Computed values

Task: estimate the r2SCAN with HSE06 band edges result for Sb incorporated on the B sublattice (Sb_B) in cubic BP (remark: an unsure finite-size correction; such peaks were too low in GaN).
Answer: emission peak if radiative (hole capture at charge +1) 1.01 eV

Q: What does HSE06+D3(BJ)//r2SCAN+rVV10 give for a single Cu atom adsorbed on monolayer MoSe2 (remark: the same calculation in r2SCAN+rVV10 missed its lab check on metal adatoms)?
A: The adsorption energy from the free atom (negative if bound) is -1.382 eV.

Task: estimate the rev-vdW-DF2 result for Ir(MeCp) adsorbed on Ir(211).
Answer: shortest bond from adsorbate Ir to surface Ir 2.63 Å, longest Ir-C bond length within the adsorbate 2.26 Å and longest C-C bond length within the adsorbate 1.49 Å

Q: What does r2SCAN+rVV10 give for SbI3 on the (101) face of low-cristobalite SiO2 bearing 4.9 single silanol groups per nm² (adsorbed without dissociation, 0.61/nm²)?
A: The net Bader charge on the adsorbate is 0.06 e and the vacuum level shift on adsorption is 0.12 eV.